First-principles data

Task: estimate the r2SCAN meta-GGA result for an O atom (bonded to 2 In and 1 Ga; 3.98 Å from the defect) at an O vacancy (charge 0; the missing O was bonded to 2 In and 2 Zn; nearest metals Zn at 1.8 Å, In at 1.9 Å, Zn at 2.1 Å, In at 2.4 Å and Ga at 3.4 Å) in amorphous In-Ga-Zn-O (In:Ga:Zn = 4:2:3) (remark: not checked against measurements; a learned potential made the glass; with the core hole its sign may differ).
Answer: initial-state O 1s binding-energy shift (relative to its element's mean in the defect-free film) -0.60 eV and initial-state O 1s binding-energy shift (relative to the same atom without the defect) -0.10 eV

Q: What does r²SCAN+rVV10 give for HBr adsorbed at the bare (100) facet of ZrN (coverage 0.73 per nm², reacted: split into Br (on Zr) and H (on Zr), 1 Br-H bond opened) (remark: the program warned about an electronic state)?
A: The shortest bond from adsorbate Br to surface Zr is 2.65 Å and the shortest bond from adsorbate H to surface Zr is 1.93 Å.

Task: estimate the r²SCAN+rVV10 with HSE06 band edges result for a Te substitutional on S (Te_S) in triclinic Ge₄Se₃S [P-1, triclinic] (an ordered alloy).
Answer: only stable charge 0.00 e

Task: estimate the r2SCAN meta-GGA result for an O atom (bonded to 1 Ga and 3 Zn at 1.88 to 2.04 Å) in amorphous In-Ga-Zn-O (In:Ga:Zn = 1:3:6) (defect-free, quenched sample 7) (remark: such values missed their lab check; a learned potential made the glass).
Answer: quadrupole coupling C_Q of ¹⁷O 2.48 MHz and field-gradient asymmetry η 0.48

Q: What does LAK + Landauer transport give for F at the Σ = 9 (114)[1-10] symmetric tilt grain boundary in fcc Cu (substituting for Cu, 0.92 solute atoms per nm²) (remark: the same calculation in r2SCAN missed its lab check on pure metals' clean boundaries; a lower structure may exist; may not be converged)?
A: The specific resistance added to the clean boundary's is 0.056 fΩ m², the specific resistance is 0.178 fΩ m², the mean electron reflection probability is 16.8 % and the Landauer conductance per area is 0.9399 ×10¹⁵ S/m².

Q: What does r²SCAN molecular dynamics give for the recoil ejection of HfCl from the surface of chlorinated monoclinic HfO₂(-111) with 2.3 terminal Cl per nm² and 6.9 bridging Cl per nm² (kick along the outward normal to the group HfCl as a whole with ligands that it shared with its neighbours, which has 6 Hf-O, 1 Hf-Cl and 1 Cl-Hf bonds to the surface and whose Hf lies 2.88 Å below the highest atom, 1.31 nm² cell at 0 K) (remark: not checked against measurements; may be off, as the trajectory didn't conserve energy well)?
A: The outward kinetic energy left to the HfCl3O once it has escaped (estimated after a recoil of 15.58 eV) is 0.00 eV.

Task: estimate the r²SCAN+rVV10 result for the reaction Ga-O + HF → Ga-F + H-O of one molecule with one Ga-O bond in amorphous Ga2O3 (at one 1.84 Å bond picked for a low transition state, with the attacked Ga bonded to 4 O, and the leaving O to 3 Ga at angles of 94° and 118° to the bond, with the molecule beside it, before it reacts) (remark: a learned potential made the glass).
Answer: Bader charge of the attacked Ga 1.92 e, Bader charge of the leaving O -1.28 e, Bader charge of the molecule's F -0.82 e and Bader charge of the transferred H 0.73 e

Task: estimate the r2SCAN meta-GGA result for an In atom (bonded to 6 O; 3.83 Å from the defect) at an O vacancy holding one H (charge -1; as H on metal; the missing O was bonded to 1 In and 2 Zn; nearest metals Zn at 1.8 Å, In at 1.9 Å, Zn at 1.9 Å, In at 3.1 Å and Ga at 3.5 Å) in amorphous In-Ga-Zn oxide (In:Ga:Zn = 3:1:2) (remark: such values missed their lab check, which had only other elements; a learned potential made the glass; it may ionize in a larger cell; metals trap two of the electrons, and in HSE06 such forms are almost never as stable as charge +1).
Answer: quadrupole coupling C_Q of ¹¹⁵In -201 MHz and field-gradient asymmetry η 0.53

Q: What does r²SCAN-D4//ωB97X-D3(BJ) give for the gas-phase conversion of Ti(CH₃)Cl₃ to Ti(CH₃O)Cl₃ via protonolysis by CH₃OH with release of CH₄ (remark: the same calculation in ωB97M-V missed its lab check on transition metals' reaction enthalpies)?
A: The reaction enthalpy at 298 K is -185.3 kJ/mol.

Task: estimate the r2SCAN meta-GGA result for an O atom (bonded to 3 In and 1 Zn; 2.74 Å from the defect) at interstitial H (charge -1; as a hydroxyl; nearest metals Zn at 2.2 Å, Zn at 2.4 Å, Zn at 2.5 Å, In at 2.7 Å and In at 2.7 Å) in amorphous In-Zn oxide (In:Zn = 1:2) (remark: such values missed their lab check; a learned potential made the glass; metals trap two of the electrons, and in HSE06 such forms are almost never as stable as charge +1; includes a lasting rearrangement of the glass).
Answer: quadrupole coupling C_Q of ¹⁷O 2.63 MHz and field-gradient asymmetry η 0.58

Q: What does PBE0-D3(BJ)//ωB97X-D3(BJ) give for the prereaction complex for the ligand exchange InH₂Cl(g) + AlH₃(g) → InH₃(g) + AlH₂Cl(g) (singlet) (remark: not checked against measurements)?
A: The enthalpy at 298 K relative to the separated reactants is -101.8 kJ/mol.

Task: estimate the HSE06 hybrid DFT result for a Pt substitutional on Bi (Pt_Bi) in rhombohedral bismuth(III) telluride [R-3m, rhombohedral].
Answer: distance from the Pt atom to its nearest neighbour, Te (charge +1) 2.69 Å, displacement of the Pt atom from the lattice site (charge +1) 0.34 Å, distance from the Pt atom to its nearest neighbour, Te (charge -1) 2.65 Å and displacement of the Pt atom from the lattice site (charge -1) 0.25 Å

Q: What does r²SCAN+rVV10 give for the reaction O-SiH(NMe2)(OH)* + H2O → O-SiH(OH)2* + HNMe2 (co-reactant's ligand exchange; following O-H* + SiH(NMe2)3 → O-SiH(NMe2)2* + HNMe2 and then O-SiH(NMe2)2* + H2O → O-SiH(NMe2)(OH)* + HNMe2; the grafted Si is bonded to one O of the surface) on OH-terminated α-cristobalite SiO₂(101) with 4.9 OH nm⁻² as single silanols (1.63 nm² cell)?
A: The highest occupied level of the slab (before the step, relative to vacuum) is -6.51 eV, the lowest unoccupied level of the slab (before the step, relative to vacuum) is -1.28 eV and the change in the cell's outward dipole (at the transition state, from the surface before the step) is 0.20 e Å.

Task: estimate the RPBE//rev-vdW-DF2 result for the reaction Hf(N(CH3)2)4* → Hf(CH3NCH2)(N(CH3)2)3* + H* on Si-terminated HfSi(210) (axes b < c < a).
Answer: energy of the transition state relative to the gas-phase reactant 1.13 eV

Q: What does rev-vdW-DF2 give for CHCHCCCHCHC adsorbed on Ir(100)?
A: The net Bader charge on the adsorbate is -0.87 e, the work function change on adsorption (one adsorbate per 1.19 nm²) is -0.94 eV and the highest harmonic wavenumber of the adsorbate is 3089 cm-1.

Q: What does LAK on r²SCAN geometries give for ZnTe (F-43m) with Cu on 3.12% of the Zn sites (5.6×10²⁰ cm⁻³) (periodic array of neutral dopants, at the undoped r2SCAN+rVV10 lattice, no spin-orbit coupling) (remark: the same calculation in HSE06 missed its lab check)?
A: The calculated change in the band gap (undoped host with as many holes in jellium) is 0.003 eV, the rise of the absorption edge (undoped host with as many holes in jellium) is 0.293 eV, the optical effective mass (undoped host with as many holes in jellium) is 0.530 m_e and the unscreened plasma energy (undoped host with as many holes in jellium) is 1.20 eV.